First-principles data

With hybrid DFT (HSE06), we obtain for CuGdCaS₃ (No. 63) a theoretical electronic band gap of 2.12 eV.